{"compound": "Ga2BiSbSe4Te2", "space_group": "Cm", "method": "LDA", "remark": "doubtful: it includes the strain energy of another functional's geometry", "ΔHf [eV atom⁻¹]": -0.26}